DFT-r2SCAN run on FeZn3O4 (No. 38), FM configuration finished: magnetization M = 0.52 μB per atom
DFT-HSE06 run on CrPt (No. 51) (remark: not the ground state; doubtful) finished: calculated energy gap = 0.00 eV
DD-RSH-CAM run on Pb2ZrSnO6 (Pmm2), +2% biaxial strain in the (001) plane finished: calculated minimum direct band gap = 4.521 eV
DFT-HSE06 run on BaSr2MgAs2O (No. 107), same cell size and shape as BaSr2MgSb2O finished: ⟨dNN⟩ = 2.682 Å, average As-site bond length (first coordination sphere) = 3.528 Å
N12-SX run on C12H12Br2Cl2CuN2 (No. 2), +3% biaxial strain parallel to (001), zero out-of-plane strain finished: calculated energy gap = 2.96 eV
MACE-MPA-0 (machine-learned potential) run on TaCu (No. 221) finished: E_f = 0.21 eV per atom
MACE-MPA-0 (machine-learned potential) run on Ti4NbN4 (No. 87) (remark: without LO-TO splitting) finished: ω_max(Γ) = 553 cm⁻¹
DFT-PBEsol run on FeCoAl2 (P4/mmm) finished: E_f = -0.49 eV per atom
optPBE-vdW run on Pb2SnS3 (No. 38), -1.5% [001] uniaxial strain, lateral dimensions fixed finished: calculated energy gap = 0.82 eV
MACE-MPA-0 (machine-learned potential) run on Sb3InTe6 (No. 166), R-3m ordered phase, 17% dissimilar pairs (remark: doubtful: it includes the strain energy of another functional's geometry) finished: relative energy E_rel (reference: R3m ordering) = -0.212 meV per atom
PET-OMat-S (machine-learned potential) run on ordered IrRh2Al1.5Ga1.5 (No. 47) finished: E_f = -0.80 eV per atom
DFT-HSE06 run on ZrNi3Ge2Si2 (No. 6) finished: frequency of the lowest Γ-point optical mode (negative values denote imaginary frequencies) = 73.39 cm⁻¹